Computed values

When Cu2MgHfS4 (space group P-3m1) is calculated with DFT-PBE, the density of states within about 0.2 eV of the Fermi level is 0.480 states/eV per atom.
We ran CHGNet 0.3.0 (machine-learned potential) on Y3AlO6 (space group R3) (under biaxial strain of +0.8% in the (0001) plane) and found that its volume is 13.0 Å³ per atom.
We ran optB88-vdW on HfCoGe2Si2 (space group R3m) (under biaxial strain of -3% in the (11-20) plane) and found that its density of states within about 0.2 eV of the Fermi level is 0.278 states/eV per atom.
We ran PBE+U on Li6PdV2F18 (space group C2) and found that its net magnetic moment is 0.07 μB per atom.
We ran DFT-PBE on LuYAl2O6 (space group P4/mmm) (on the lattice of LaYAl2O6) and found that its computed smallest direct gap is 3.559 eV.
When GaAlSb2 (space group Pmc21) is calculated with DFT-PBE (remark: without LO-TO splitting), the highest zone-center phonon frequency is 309 cm⁻¹.
When ScInGa2O6 (space group R3) is calculated with MACE-MPA-0 (machine-learned potential), the bulk modulus is 159 GPa.
When RuMnGa2 (space group P4/mmm) (at a pressure of 6 GPa) is calculated with DFT-r2SCAN, the density of states within about 0.2 eV of the Fermi level is 0.435 states/eV per atom, the mean Fermi velocity is 4.859 10⁵ m/s and the spin polarisation near the Fermi level is -38.56 %.
When TaNb2P3 (space group Immm) is calculated with PET-MAD-S 1.6 (machine-learned potential), the formation energy is -0.65 eV per atom.
When Hf2Zr3O10 (space group I4/mmm) is calculated with DFT-PBEsol, the computed band gap is 3.24 eV.
When Li4MnO4 (space group Cmcm) is calculated with PBE+U, the largest spin moment on one atom is 2.980 μB.
When Ba2CuO2Te (space group P4/mmm) (+1% uniaxial strain along [001]) is calculated with rev-vdW-DF2, the volume is 22.9 Å³ per atom.